DFT results

We ran r²SCAN+D4 on NOBrF6 (P1) and found that its formation energy from the elements is -0.85 eV per atom. We ran r²SCAN on CuMgCl$_{3}$ (R$\bar{3}$c, No. 167) and found that its magnetic moment is 0.00 Bohr magnetons per atom. When Ca$_{2}$Ni$_{2}$GaC (Immm, No. 71) is calculated with phonons alone in r²SCAN, at 300 K, the r2SCAN electron mean free path at 300 K is 15.3 nm. When Hg$_{2}$WTe$_{2}$O$_{8}$ (P$\bar{1}$, No. 2) is calculated with HSE06, of the electrons alone, at long wavelengths, the optical index n is 1.884 and the optical anisotropy Δn is 0.372. When KNaSn2O3 (P1) is calculated with PBEsol, the polar well depth is 11.8 meV per atom and the barrier height ΔE for switching the polarization from +P to −P is 16.3 meV per atom. When Ca4AuIn3 (Im-3m) is calculated with PBEsol, the magnetic moment is 0.00 Bohr magnetons per atom. We ran r²SCAN on Pb4AsSe3 (R-3m) and found that its formation energy from the elements is -0.47 eV per atom. When Na2ZrBr6 (P-31m) is calculated with r²SCAN+rVV10, the volume is 29.4 Å^3/atom.